Calculated properties

Compound  Symmetry  System  Functional  Remark  Result
(111)-oriented TiN with one NH on every N site of the next growth layer  -  W atom (in F5W; bonded to 5 F, and to N of the surface) of the adsorbed product of the step N-H* + WF6 → N-WF5* + HF, surface coverage 1.08 nm⁻²  PBEsol ΔSCF on r2SCAN+rVV10 geometries  its lab check passed, but had no case like this; an idealized termination; its calibration, in a metal, may not carry over; the product may have lower forms; less sure for a transition metal in a compound  W 4f7/2 binding energy (referenced to the Fermi level, calibrated to one measured line) 34.21 eV
amorphous HfO₂ with a surface OH density of 6.7 nm⁻²  -  surface Hf atom (bonded to 6 O, and to Cl of the adsorbate; 3.1 Å below the adsorbate-free surface's top heavy atom) beside intact adsorbed InCl3, surface coverage 0.84 nm⁻²  HSE06 ΔSCF on r2SCAN+rVV10 geometries  its lab check passed, but had no case like this; one small patch, and a learned potential made the glass; less sure for a transition metal in a compound  Hf 4f7/2 BE shift from the substrate signal 0.68 eV
ZrHfO₄  Pc  gold-for-hafnium substitution (Au(Hf)), polar orthorhombic phase, Hf and Zr in alternate (001) planes, charge -2, spin 1/2, about C1 symmetry, nucleus: Zr with 7 O at 2.05 to 2.23 Å, 3.44 Å from the atom with the most spin  HSE06  hardly checked against measurements for such a metal; the isotropic part is numerically unsure by about 3 MHz; the isotropic part lacks core polarization  smallest-magnitude principal value of the ⁹¹Zr hyperfine tensor 2.29 MHz; intermediate-magnitude principal value of the ⁹¹Zr hyperfine tensor 2.84 MHz; A(⁹¹Zr) principal value (largest in magnitude) 3.30 MHz
intermediate of the gas-phase ligand exchange Hf(N(CH3)2)3Cp + AlH3 → HfH(N(CH3)2)2Cp + AlH2(N(CH3)2)  -  singlet state, old and new bonds both present  ωB97X-D3(BJ)  -  d(Al–N) for the bond formed by the reaction 1.92 angstrom; Mayer bond order of the Al–N bond formed in the reaction 0.66